Computed values

crystal, system, method, remark, log10 of the uptake rate on H-terminated SiGe over that on SiO2 (150 °C), log10 of the uptake rate on H-terminated SiGe over that on SiO2 (250 °C), log10 of the uptake rate on H-terminated SiGe over that on SiO2 (350 °C)
"Si0.5Ge0.5(100)-(2×1), with one H on each dimer atom versus amorphous SiO2 with 4.1 OH per nm²", "initial uptake of Mo(CO)6 with no inhibitor, precursor at 10 Pa", transition-state theory on r2SCAN+rVV10 (no better than guessing on published processes), "this method missed its lab check on sticking probabilities; first steps on ideal surfaces, not a film's selectivity; one patch of a glass that a learned potential made; the slab has a lower form; this approach missed its lab check on selectivity", -5.5, -4.2, -3.3